Simulation summary

With LDA (CP2K, on a learned potential's structure), we obtain for a Σ27(115) Rh GB with Si_i in each of cavities 1 and 2 a grain boundary specific resistivity of 1.037 fΩ m².
With LDA (CP2K, unrelaxed, basis: double-ζ polarised, mesh ang: 28, transmission mesh ang: 130), we obtain for a Σ5(310) grain boundary in Mo with C in hole 1 a grain boundary specific resistivity of 1.234 fΩ m².
Calculations on a Σ5(210) boundary in Rh with co-segregated H (interstitial position 3) and Cl (open substitutional position) with LDA (SIESTA, on a learned potential's structure, single-ζ) yield a grain boundary specific resistivity of 0.8497 fΩ m².
Calculations on a (10-14) grain boundary in Ru, second form with LDA (CP2K, unrelaxed, basis: double-ζ polarised, transmission mesh ang: 130) yield a grain boundary specific resistivity of 0.5111 fΩ m².
With LDA (SIESTA, on a learned potential's structure, single-ζ), we obtain for a Σ3(111) grain boundary in W, second form, with S for its roomy atom a grain boundary specific resistivity of 1.447 fΩ m².
Calculations on a Σ5(310) grain boundary in Cu with S in hole 1, in a 2-fold cell with LDA (SIESTA, on a learned potential's structure, single-ζ) yield a grain boundary specific resistivity of 0.4412 fΩ m².
With r2SCAN (CP2K, on a learned potential's structure), we obtain for a 2-fold supercell of the copper Σ3(111) grain boundary containing an open-site vacancy and interstitial hydrogen at position 1 a grain boundary specific resistivity of 0.6145 fΩ m².
Calculations on a Σ3(112) grain boundary in Mo with C in hole 1 and S for its tight atom, in a 2-fold cell with r2SCAN (CP2K, on a learned potential's structure) yield a grain boundary specific resistivity of 1.170 fΩ m².
Calculations on a Σ5(310) grain boundary in Mo with O at interstitial site 1, C at interstitial site 2 and S substituted at the tight site with r2SCAN (our DFT code, on a learned potential's structure) yield a grain boundary specific resistivity of 1.650 fΩ m².
Calculations on a Σ11(113) CSL boundary in Cu with C occupying interstice 1 in a 2-fold enlarged cell with LDA (CP2K, unrelaxed, basis: double-ζ polarised) yield a grain boundary specific resistivity of 0.4897 fΩ m².
Calculations on the Ru (11-23) grain boundary (structure 2) with S at interstitial site 1 with r2SCAN (our DFT code, on a learned potential's structure, lead ang: 28) yield a grain boundary specific resistivity of 0.6801 fΩ m².
Calculations on a (10-11) grain boundary in Ru with Cl for its tight atom with LDA (SIESTA, unrelaxed, minimal basis) yield a grain boundary specific resistivity of 0.4385 fΩ m².
With LDA (CP2K, on a learned potential's structure), we obtain for Mo Σ3(110) twist GB with S_Mo (tight site) a grain boundary specific resistivity of 0.9884 fΩ m².
With r2SCAN (our DFT code, on a learned potential's structure), we obtain for a Σ19(116) grain boundary in tungsten with interstitial silicon at site 2 and sulfur replacing the host atom at the spacious site a grain boundary specific resistivity of 1.543 fΩ m².
With LDA (SIESTA, on a learned potential's structure, single-ζ), we obtain for a Σ13(510) grain boundary in Cu a grain boundary specific resistivity of 0.1062 fΩ m².
With LDA (SIESTA, unrelaxed, basis: double-ζ polarised, mesh ang: 28, transmission mesh ang: 130), we obtain for the Ru (10-13) GB + C interstitial (site #1) a grain boundary specific resistivity of 0.3476 fΩ m².